Calculations on purple plague (AuAl2) with LDA+SOC yield a density of states within about 0.2 eV of the Fermi level of 0.295 states/eV per atom and a mean Fermi velocity of 10.33 10⁵ m/s.
Calculations on CaGa5 [F-43m] with MACE-MPA-0 (machine-learned potential) yield a lowest optical phonon at the zone centre (negative if imaginary) of 57.45 cm⁻¹.
Calculations on NaYIr5Ag5 [Cmm2] with PET-MAD-S 1.6 (machine-learned potential) yield a formation energy of 0.1 eV per atom.
With DFT-PBEsol, we obtain for ZrPt2NiSi4 [Pm] (+2.4% uniaxial strain parallel to [001]) a density of states within about 0.2 eV of the Fermi level of 0.554 states/eV per atom, an energy relative to the unstrained cell of 2.374 meV/atom and a uniaxial stress, positive in tension of 1.994 GPa.
With r2SCAN+SOC, we obtain for Cd4S3Se [P3m1] a formation energy of -0.8 eV per atom.
With optB88-vdW, we obtain for Sn2PtS4Se2 [P3m1] (under 2 GPa) a volume of 22 Å³ per atom.
With LAK, we obtain for Zn5S3SeTe [Imm2] a calculated band gap of 1.7 eV.
Calculations on L21 YAu2In with WC yield a density of states within about 0.2 eV of the Fermi level of 0.426 states/eV per atom and a mean Fermi velocity of 8.312 10⁵ m/s.
With Tersoff (force field), we obtain for SiGe15 [P3m1] ((0001) biaxial strain, ε∥ = +2%, ε⊥ = 0) an energy relative to the unstrained cell of 10.60 meV/atom and a mean in-plane stress, positive in tension of 3.616 GPa.
Calculations on Fe2PtPd [Pmmm] with DFT-PBE (remark: doubtful: it includes the strain energy of another functional's geometry) yield a formation energy of -0.1 eV per atom.
Calculations on CoNiAl2 [Fm-3m] with optB88-vdW yield an elastic constant C12 of 151.2 GPa, an elastic constant C44 of 120.4 GPa, a largest spin moment on one atom of 0.448 μB, a Poisson's ratio (Hill average) of 0.339, a longitudinal speed of sound in a polycrystal of 6.351 km/s and a transverse speed of sound in a polycrystal of 3.137 km/s.
With DFT-PBE, we obtain for a 2D form of SnBi2Te4 a lowest optical phonon at the zone centre (negative if imaginary) of 26.85 cm⁻¹.
Calculations on CoAu2InBi [P3m1] with DFT-PBE yield a volume of 22 Å³ per atom.
With optB88-vdW, we obtain for WTiO4 [Cmmm] (under 4 GPa) a density of states within about 0.2 eV of the Fermi level of 0.627 states/eV per atom.
Calculations on LuNbC2 [R-3m] with DFT-PBEsol (remark: doubtful) yield a lattice constant c of 16.27 Å.
Calculations on NiCd3 [Pm-3m] with PET-OMat-S (machine-learned potential) yield a longitudinal speed of sound in a polycrystal of 3.518 km/s, a transverse speed of sound in a polycrystal of 1.305 km/s and an elastic Debye temperature of 167.7 K.